{"formula": "tetragonal K₂TaNbO₆", "sg": "#123", "case": "at 8 GPa", "xc": "LDA", "mean high-frequency relative permittivity": 5.862}
{"formula": "SnC", "sg": "R3m", "case": "-0.75% biaxial strain in the (0001) plane", "xc": "r2SCAN", "remark": "doubtful: it includes the strain energy of another functional's geometry", "energy relative to the unstrained structure [meV per atom]": -1.920}